Simulation summary

1. SnFeGe (Ima2), AFM stacking of FM (110) layers: DFT-r2SCAN (remark: doubtful: it includes the strain energy of another functional's geometry) ΔE relative to the FM-initialized calculation 166.0 meV per Fe atom
2. AgGaSn (I4mm): PET-OMat-S (machine-learned potential) volume 21.3 Å³/atom
3. pseudobrookite-type MgTi₂O₅, -2% biaxial strain parallel to (100): GFN1-xTB (tight binding) (remark: doubtful) electron band mass 2.33 m_e
4. Ga3Al3As5Sb (P3m1), +1% biaxial strain in the (0001) plane: DFT-r2SCAN (remark: without LO-TO splitting) maximum zone-center phonon frequency (no LO-TO splitting) 377 1/cm